Calculated properties

| formula | method | remark | result |
|---|---|---|---|
| GaSb0.25As0.75/In0.125Al0.25Ga0.625As interface grown on GaAs(001) | HSE06 + SOC | - | conduction band lineup (In0.125Al0.25Ga0.625As measured from GaSb0.25As0.75) 0.0699 eV; valence band lineup (GaSb0.25As0.75 measured from In0.125Al0.25Ga0.625As) 0.468 eV; calculated bandgap of GaSb0.25As0.75 0.941 eV; calculated bandgap of In0.125Al0.25Ga0.625As 1.48 eV |
| Ga0.6875Al0.3125Sb/GaSb0.9375As0.0625 interface grown on InAs(110) | HSE06 + SOC | - | conduction band lineup (GaSb0.9375As0.0625 measured from Ga0.6875Al0.3125Sb) -0.331 eV; valence band lineup (Ga0.6875Al0.3125Sb measured from GaSb0.9375As0.0625) -0.0842 eV; calculated bandgap of Ga0.6875Al0.3125Sb 0.959 eV; calculated bandgap of GaSb0.9375As0.0625 0.544 eV |
| SrSn0.5Hf0.5O3/Pb0.5Sr0.5HfO3 interface grown on Pb0.5Sr0.5HfO3(001) | a dielectric-dependent hybrid + SOC | this method failed a lab check: barrier for electrons | conduction band lineup (Pb0.5Sr0.5HfO3 measured from SrSn0.5Hf0.5O3) -0.998 eV |
| SrZrO3/BaZrO3 on BaZrO3(001) | a dielectric-dependent hybrid + SOC | this method failed a lab check: barrier for electrons | conduction band lineup (BaZrO3 measured from SrZrO3) -0.424 eV |
| Al0.3125In0.6875P/Ga0.5In0.5As interface grown on InP(001) | HSE06 + SOC | - | conduction band lineup (Ga0.5In0.5As measured from Al0.3125In0.6875P) -0.711 eV; valence band lineup (Al0.3125In0.6875P measured from Ga0.5In0.5As) -0.472 eV; calculated bandgap of Al0.3125In0.6875P 1.83 eV; calculated bandgap of Ga0.5In0.5As 0.652 eV |
| Zn0.1875Cd0.8125Se/Cd0.9375Mg0.0625S0.9375Se0.0625 on InP(001) | HSE06 + SOC | - | conduction band lineup (Cd0.9375Mg0.0625S0.9375Se0.0625 measured from Zn0.1875Cd0.8125Se) 0.0933 eV; valence band lineup (Zn0.1875Cd0.8125Se measured from Cd0.9375Mg0.0625S0.9375Se0.0625) 0.586 eV; calculated bandgap of Zn0.1875Cd0.8125Se 1.46 eV; calculated bandgap of Cd0.9375Mg0.0625S0.9375Se0.0625 2.14 eV |
| Ga0.25In0.75As/In0.5Al0.375Ga0.125As interface grown on InP(110) | HSE06 + SOC | - | conduction band lineup (In0.5Al0.375Ga0.125As measured from Ga0.25In0.75As) 0.418 eV; valence band lineup (Ga0.25In0.75As measured from In0.5Al0.375Ga0.125As) 0.292 eV; calculated bandgap of Ga0.25In0.75As 0.473 eV; calculated bandgap of In0.5Al0.375Ga0.125As 1.18 eV |
| BaZrO3/PbHfO3 interface grown on BaZrO3(001) | a dielectric-dependent hybrid + SOC | this method failed a lab check: barrier for electrons | conduction band lineup (PbHfO3 measured from BaZrO3) -1.30 eV |